DFT results

DFT (r2SCAN) predicts that rhombohedral Ta5Ga2C3 (space group R-3m) has a density of states within about 0.2 eV of the Fermi energy of 0.206 states/eV per atom.

MS-PBEl gives hexagonal Mn3Ge (space group P63/mmc) a density of states within about 0.2 eV of the Fermi energy of 0.636 states/eV per atom, a spin polarization near EF of -13.33 % and a highest spin moment of any atom of 3.276 μB. Measurements on Mn3Ge (P63/mmc) find an ordered moment of 2 μB (hexagonal, for Mn, neutron diffraction).

HSEsol gives Ba2PtCuAl4 (space group Amm2) a density of states within about 0.2 eV of the Fermi energy of 0.402 states/eV per atom.

DFT (r2SCAN) gives Ge4Si3C (space group R3m) (+3% biaxial strain in the (11-20) plane) a density of states within about 0.2 eV of the Fermi energy of 0.056 states/eV per atom, a total energy per atom referenced to zero strain of 20.94 meV per atom and an average in-plane stress (tensile positive) of 5.695 GPa.